optB88-vdW predicts that WMo2ReSe8 in Pmm2 (-1% biaxial strain in the (010) plane) has a mean atomic volume of 21.1 Å³ per atom. PW91 gives a nanosheet of SnGeBi4Se8 a hole eff. mass (directional harmonic avg.) of 0.486 m₀. PET-MAD-S 1.6 (machine-learned potential) predicts that the zirconium copper silicide ZrCuSi2 in P4/nmm ((001)-plane biaxial strain: -2%) has an elastic strain energy of 9.217 meV/atom and a half-trace of the in-plane stress tensor (compression negative) of -4.979 GPa. optB88-vdW predicts that the calcium palladium cobalt antimonide CaPdCoSb2 in I-4m2 (in the CaPdCoAs2 lattice) has an average DOS within approximately ±0.4 eV of the Fermi level of 0.668 states/eV per atom and a highest spin magnetic moment among all atomic sites of 0.631 μ_B. PBEsol gives In3Ga2AlSb6 in C2 a ρ_calc of 5.435 g/cm3, an average nearest-neighbour interatomic distance of 2.706 Å, a unit-cell parameter a of 14.18 Å, a cell parameter along the b axis of 6.310 Å, a c of 8.953 Å and a β (conventional cell) of 108.7 degrees. PBEsol gives Al3V3N8 in P-6 a mean atomic volume of 12.4 Å³ per atom. PBEsol gives the scandium aluminum gallium oxide Sc2AlGaO6 in R3 a unit-cell parameter a of 5.123 Å, a c of 13.47 Å, a ρ_calc of 4.600 g/cm3 and an average nearest-neighbour interatomic distance of 1.938 Å. PBE predicts that Ti2MnOs in Fm-3m (at 1.5 GPa) (remark: without LO-TO splitting) has an ω_max(Γ) of 296 cm^-1.